Computed values

bare Cu(111) surface versus a methylated amorphous SiO2 surface used to model SiOCH, with 2.8 Si-CH3 and 1.4 OH per nm², initial uptake of SiH2I2 with no inhibitor, P_prec = 10 Pa by transition-state theory on optB88-vdW//r2SCAN+rVV10 (no better than guessing on published processes) (remark: r2SCAN+rVV10 missed its lab check on sticking probabilities; first steps on ideal surfaces, not a film's selectivity; one patch of a glass that a learned potential made; the slab may have a lower form; this approach missed its lab check on selectivity; uptake on Cu(111) may be too high) -> log10 uptake rate on Cu(111) minus log10 uptake rate on SiOCH at 250 °C 8.3, log10 uptake rate on Cu(111) minus log10 uptake rate on SiOCH at 400 °C 7.7, log10 uptake rate on Cu(111) minus log10 uptake rate on SiOCH at 550 °C 7.3